Simulation summary

r2SCAN+U gives perovskite SmCrO3 (remark: 4f levels left out) a calculated energy band gap of 2.96 eV. r2SCAN+rVV10 gives the (101) LaGaTe2 surface (space group Cmcm) a surface formation energy of 0.62 J/m². HSE06 hybrid DFT gives RaPbCl2F2 (space group P4mm) a formation energy of -2.58 eV/atom. r2SCAN+rVV10 predicts that the (110) K2AuSb surface (space group Cmcm) has a surface formation energy of 0.39 J/m². r2SCAN meta-GGA gives the (110) NiRuCuSi surface (space group F-43m) (remark: on (110), next to Cu and Ru) a H2O dissociation barrier starting from the gas-phase molecule at the r2SCAN level of 0.29 eV, a dissociation barrier of adsorbed H2O (r2SCAN) of 0.79 eV and a r2SCAN TS energy for H2O dissociation relative to the gas-phase molecule and clean surface of 0.288 eV. r2SCAN meta-GGA predicts that the (001) Zr4Cu3 surface (space group I4/mmm) has a surface formation energy of 1.70 J/m². r2SCAN meta-GGA predicts that the (20-1) Sr2Bi2O2S3 surface (space group C2/m) has a surface formation energy of 0.34 J/m². r2SCAN meta-GGA predicts that Er2UCo2 (space group C2/m) (remark: 4f moments left out; the magnetic order is undecided) has a maximum on-site magnetic moment of 0.74 μB, a magnetization of 0.07 T, a magnitude of the spin polarisation of the Fermi-level density of states of 8 % and an energy advantage of parallel spin alignment over the best alternative arrangement of -15 meV per magnetic atom. HSE06 with spin-orbit coupling predicts that Sb14Te13S8 (space group R-3) has a difference between the direct and fundamental band gaps (HSE06+SOC) of 0.00 eV and a HSE06 energy gap without minus with spin-orbit interaction of 0.25 eV. r2SCAN+rVV10 predicts that In3GaSb4 (space group I-42m) has an elongation of the crystal's equilibrium form of 1, a Wulff shape flatness of 1.014, a surface area fraction of the dominant form on the equilibrium crystal shape of 56 %, a surface energy weighted by Wulff facet area fractions of 0.59 J/m², a formation energy E_f of 5 nm NPs of -0.040 eV/atom and a degree of sphericity of the equilibrium crystal habit of 0.93. r2SCAN meta-GGA predicts that Y2Mo3Si4 (space group P21/c) has a net spin moment of 0.00 μB per atom. r2SCAN meta-GGA predicts that Pt2Mo-type MoNi2 (space group Immm) has a volumetric mass density of 9.83 g cm⁻³, an energy relative to the most stable decomposition products of 6 meV atom⁻¹, a cohesive energy of 5.02 eV/atom and an electronic density of states at the Fermi level N(EF) of 0.69 per eV per atom. r2SCAN meta-GGA predicts that Ag5Se3 (space group C2/m) has a calculated energy band gap of 0.00 eV. r2SCAN+rVV10 predicts that spinel ZnAl2S4 has a formation energy of -1.22 eV/atom. r2SCAN meta-GGA predicts that SrZn2As2 (space group Pnma) has a volumetric mass density of 5.57 g cm⁻³, an energy relative to the most stable decomposition products of 29 meV atom⁻¹ and a cohesive energy of 2.88 eV/atom. r2SCAN+rVV10 predicts that a neutral I vacancy in Tl4GeI6 (space group P4/mnc) (I-rich) has an E_form of 2.43 eV. r2SCAN+rVV10 predicts that Cu15Mg8Ge8MoTe32 (space group I-4) has a net spin moment of 0.00 μB per atom. RPBE predicts that the (0001) La2O surface (space group R-3m) has a N adsorption energy (RPBE) of -2.00 eV. r2SCAN meta-GGA gives La3AlGe (space group Fmmm) a net spin moment of 0.00 μB per atom. r2SCAN meta-GGA predicts that the (001) surface of Sr2NbO4 (space group I4/mmm) (remark: on (001), next to O and Sr) has a H2 dissociation barrier starting from the gas-phase molecule at the r2SCAN level of 0.057 eV, a r2SCAN TS energy for H2 dissociation relative to the gas-phase molecule and clean surface of 0.06 eV and a r2SCAN dissociative adsorption energy of H2 (adjacent fragments) of -0.05 eV. HSE06 hybrid DFT predicts that cubic Pb2MgTeO6 has a clamped-ion dielectric permittivity ε(∞) of 4.86, a lowest optical phonon frequency at Γ of -102 cm⁻¹ and a highest zone-centre vibrational frequency including the LO shift of 789 cm⁻¹. harmonic phonons (r2SCAN+U, with PBEsol+U's Born charges) predicts that YMnW2O8 (space group P2) has a r2SCAN+U frequency of the lowest zone-center optical mode (imaginary reported as negative) of 81 cm⁻¹, an ω_max(Γ) (r2SCAN+U, no LO-TO splitting) of 876 cm⁻¹, a r2SCAN+U frequency of the lowest cell-doubling zone-boundary phonon (imaginary modes listed as negative) of 45 cm⁻¹, a wavenumber of the largest imaginary mode at the r²SCAN+U level (written as negative, 0 if absent) of 0 cm⁻¹, a maximum phonon frequency (r2SCAN+U) of 880 cm⁻¹ and a r²SCAN+U mean phonon frequency ⟨ω⟩ of 366 cm⁻¹. r2SCAN+rVV10 gives the (130) Y7HgS5 surface (space group Cmcm) a surface formation energy of 1.00 J/m². r2SCAN+rVV10 gives Al2SnO5 (space group C2/c) an incompressibility of 218 GPa. r2SCAN meta-GGA predicts that the (221) Ti2NbGe2 surface (space group P4/mbm) has a surface formation energy of 1.92 J/m². r2SCAN (on a learned potential's structures, which DFT didn't relax again where its forces were small, with any size correction from that potential's own relaxations) gives Ga2Ti2O7 (space group P21/c) a 3D migration barrier of interstitial H of 1.189 eV. r2SCAN+rVV10 gives beta-ZrMo2O8 a shear modulus of 48 GPa and a modulus of elasticity of 125 GPa. r2SCAN meta-GGA gives the (151) Mg3NiRh2 surface (space group Cmmm) (treated as non-magnetic) a surface formation energy of 1.71 J/m². r2SCAN+rVV10 predicts that CsZr2Br9 (space group P2/c) has a net spin moment of 0.00 μB per atom. r2SCAN meta-GGA predicts that NaNi6Ge4 (space group P-6m2) (remark: −2.40 eV on another face) has an E_ads of HCOO (r2SCAN) of -2.66 eV. HSE06 hybrid DFT predicts that BaCaTi2O6 (space group Amm2) has a calculated minimum vertical gap between the valence and conduction bands of 3.97 eV. r2SCAN+U gives 2H-CuFeO2 a formation energy of -1.27 eV/atom. As measured, CuFeO2 (R-3m) has a formation enthalpy of -127.3 kcal/mol (single crystal, 298 K).